{"compound": "diamond-cubic Ge", "space_group": "Fd-3m", "system": "interstitial Mn, net spin 5 μB at charge +2 and 4 μB at charge +1", "method": "r2SCAN meta-GGA", "remark": "such values missed their lab check", "reorganization energy in charge state +2, from the optimized geometry of charge state +1 [eV]": 0.06, "Huang–Rhys factor S for relaxation in charge state +2 from the geometry of charge state +1": 4.6, "1D effective phonon energy ħΩ, charge +2, +2/+1 CCD [meV]": 14, "1D effective phonon energy ħΩ, charge +1, +2/+1 CCD [meV]": 14, "emission FWHM at 0 K for hole capture in charge state +1 [eV]": 0.07}
{"compound": "AlF₃ on Rh(211)", "method": "rev-vdW-DF2", "remark": "this method missed its lab check on binding energies", "adsorption free energy in the harmonic approximation at 200 °C and 10 Pa [eV]": -0.51, "adsorption free energy in the harmonic approximation at 300 °C and 10 Pa [eV]": -0.27, "adsorption free energy in the harmonic approximation at 400 °C and 10 Pa [eV]": -0.04}
{"compound": "NiCl2(10-14)", "system": "reaction Ni* + 2 Cl* + 2 CH3CN(g) → Ni vacancy + NiCl2(CH3CN)2(g) at a top Ni atom (originally bonded to 5 Cl), 1.44 nm² cell", "method": "rev-vdW-DF2//r²SCAN+rVV10", "remark": "not checked against measurements; another spin state is close in energy; its electronic state is in doubt", "ΔE_overall per atom removed [eV]": 1.43}
{"compound": "near-interface Si dangling bond with two C and one N back-bonds at nitrided SiO₂ on 4H-SiC(11-20)", "system": "0.6 Å into the 4H-SiC from interface 1, total charge 0, reaction: Si• + H2 → Si-H + H", "method": "HISS", "remark": "one path at one site in one model; the same calculation in HSE06 missed its lab check", "initial-state energy, E_IS, with the lone neutral dangling bond and H₂ in the gas phase as the energy zero [eV]": 0.18, "ΔE_TS vs. DB⁰ + H₂(g) [eV]": 0.73, "final-state energy, E_FS, with the bare neutral dangling bond and H₂ in the gas phase as the energy zero [eV]": 0.66, "reaction energy ΔE_r with non-interacting reactants and non-interacting products [eV]": 0.51}
{"compound": "surface step IrCl(CO)₃* + AlCl₂* → Ir(CO)₃* + AlCl₃* on the Al/Ir-terminated (110) face of IrAl", "method": "r²SCAN+rVV10//rev-vdW-DF2", "remark": "the same calculation in rev-vdW-DF2 missed its lab check; only an estimate, as no saddle converged", "activation energy relative to the separately adsorbed reactants [eV]": 0.10}
{"compound": "diamond cubic silicon", "space_group": "Fd-3m", "system": "Zn in an interstitial position, neutral", "method": "PBEsol (partly with r²SCAN force constants) + T-matrix and Boltzmann transport", "remark": "the same calculation in r2SCAN missed its lab check; from a small supercell, whose images affect the defect strongly", "300 K lattice thermal conductivity at a defect density of 1E17 cm-3 [W m-1 K-1]": 131, "κ_L at room temperature with 1 × 10¹⁸ defects/cm³ [W m-1 K-1]": 127, "κ_L at room temperature with 1 × 10¹⁹ defects/cm³ [W m-1 K-1]": 108, "κ_L at room temperature with 1 × 10²⁰ defects/cm³ [W m-1 K-1]": 64.0, "κ_L at room temperature with 1 × 10²¹ defects/cm³ [W m-1 K-1]": 25.6}
{"compound": "the aqueous cleavage of the Si-O bond of Si(CH3)3-OSiH3 (a cluster model of a low-k organosilicate) by HF with acetic acid", "system": "3 further explicit waters, etchant at 1 mol/L, its parts already together, direct path with no adduct", "method": "ωB97M-V/SMD//B3LYP-D4", "remark": "this method missed its lab check; the change with temperature is unreliable", "maximum Gibbs energy rise from the reactants or any minimum to a later transition state at 80 °C [kJ mol⁻¹]": 102.4, "log10 of the Eyring rate constant per bond (s⁻¹) at 80 °C and 1 M preassociated etchant": -2.3}
{"compound": "alpha-Al2O3", "space_group": "R-3c", "system": "Cl on O's site next to a vacancy of O, charge 0, spin 1/2, about C1 symmetry", "method": "HSE06 hybrid DFT", "net unpaired spin on all aluminum atoms combined [electrons]": 0.70, "net unpaired spin on all chlorine atoms combined [electrons]": 0.02, "net unpaired spin on all oxygen atoms combined [electrons]": 0.28}